Computed values

Formula & Symmetry & Functional & Net magnetic moment [μB per atom] & experiment \\
\hline
triclinic K$_3$Fe$_2$S$_4$ & P1, no. 1 & r2SCAN & 0.00 & - \\
orthorhombic GdOs$_2$B$_2$ & Fddd, no. 70 & r2SCAN & 1.39 & - \\
hexagonal LaPtCu & P$\bar{6}$2m, no. 189 & r2SCAN & 0.00 & - \\
tetragonal CuMoF$_4$ & I4$_1$md, no. 109 & r2SCAN+U & 0.00 & - \\
orthorhombic Zr$_2$Os$_2$Rh$_3$B$_4$ & Fmmm, no. 69 & r2SCAN & 0.00 & - \\
tetragonal CuHg$_2$InSe$_4$ & I$\bar{4}$2m, no. 121 & r2SCAN & 0.00 & - \\
quadruple perovskite LaCu$_3$Mn$_4$O$_{12}$ & - & PBE & 0.50 & - \\
hexagonal LaGdF$_6$ & P$\bar{6}$m2, no. 187 & HSE06 & 0.88 & - \\
IrTeCl & R3m & r2SCAN+D4 & 0.00 & - \\
LuUCN & P4/mmm & r2SCAN & 0.00 & - \\
LiLu2NbO6 & Pnnm & HSE06 & 0.00 & - \\
trigonal K$_2$SnAs$_2$S$_6$ & P$\bar{3}$, no. 147 & r2SCAN+rVV10 & 0.00 & - \\
tetragonal nickel oxide & P4$_2$/mmc, no. 131 & PBE & 0.00 & - \\
tetragonal nickel molybdate & I4$_1$md, no. 109 & r2SCAN+U & 0.33 & - \\
hexagonal vanadium arsenide & P6$_3$/mmc, no. 194 & r2SCAN & 0.00 & - \\
triclinic LiCaC$_2$N & P1, no. 1 & r2SCAN & 0.00 & - \\
orthorhombic PdThS$_2$ & Pnma, no. 62 & r2SCAN & 0.00 & - \\
cubic Cs$_2$MgSn$_4$ & F$\bar{4}$3m, no. 216 & r2SCAN & 0.00 & - \\
tetragonal ordered Mg$_{0.5}$Zn$_{0.5}$Se & I$\bar{4}$2d, no. 122 & r2SCANh & 0.00 & - \\
orthorhombic Ca$_2$NiSn$_2$ & Pmmn, no. 59 & r2SCAN & 0.00 & - \\
cubic Sn$_3$Se$_4$ & I$\bar{4}$3d, no. 220 & PBE & 0.00 & - \\
orthorhombic chromium ferrite & Imma, no. 74 & r2SCAN & 0.41 & Fe2CrO4 (Fd-3m): saturation moment per atom 0.286 μB \\
cubic YCuSn & F$\bar{4}$3m, no. 216 & PBE & 0.00 & - \\
VGa & I41/amd & r2SCAN & 0.00 & - \\